According to PET-OMAD-S+D3(BJ) (machine-learned potential), WMoS4 in P-6m2, no. 187 (+3% biaxial strain parallel to (0001)) has a volume of 17.2 Å³ per atom.